Simulation summary

Sc3HfTi2P6 (C2/m) | PET-OMAD-S (machine-learned potential) | Voigt–Reuss–Hill shear modulus: 70.02 GPa | E_Hill: 175.3 GPa | Poisson's ratio νH in the Hill approximation: 0.252 | longitudinal wave speed cL in a polycrystal: 6.561 km/s | polycrystalline shear wave velocity: 3.779 km/s | Debye temperature from elastic constants: 487.9 K
ZnSO4 (I-4) | HSE06 | calculated minimum direct band gap: 7.178 eV
HfNb4 (C2/m) | PET-OMat-S (machine-learned potential) | compression modulus: 145 GPa
CoCu7 (Fmmm) | r²SCAN | calculated VBM–CBM gap: 0.00 eV
ZrZn5 (P2/m) | SOGGA | V/N: 15.2 Å³ per atom
B2PAs (P-4m2), +1.5% biaxial strain in the (100) plane, other dimensions held | HSE06 | calculated VBM–CBM gap: 1.70 eV
NbS2 (P6_3/mmc) | LDA | lowest zone-centre optic mode frequency (negative when imaginary): 30.51 cm^-1
Cu2ZrAs2 (P-3m1) | HSE12 | V/N: 17.2 Å³ per atom
NiCu4Sn (F-43m) | AM05+SOC | density of states within about 0.2 eV of the Fermi energy: 0.585 states/eV per atom
Ba3SrPt4Ni4 (Pmm2) | r²SCAN | heat of formation: -0.41 eV atom⁻¹
Sr2HfO4 (Pbam), +3% biaxial strain in the (001) plane, other dimensions held | PBEsol | lowest zone-centre optic mode frequency (negative when imaginary): 48.57 cm^-1
CdAl2SeTe3 (P1) | LDA | heat of formation: -0.49 eV atom⁻¹
CaSeO4 (I-4) | r²SCAN | heat of formation: -1.67 eV atom⁻¹ [experiment: CaSeO4 (phase not stated): formation enthalpy = -265.25 kcal/mol, or -1.9171 eV/atom (298 K)]
MgLa2SiO6 (R-3) | PBEsol | V/N: 10.9 Å³ per atom
ScBrI2 (C2/m) | rVV10 | lowest zone-centre optic mode frequency (negative when imaginary): 34.43 cm^-1
ZnAlPS (R3m), +1% biaxial strain in the (10-10) plane | PBEsol | V/N: 20.0 Å³ per atom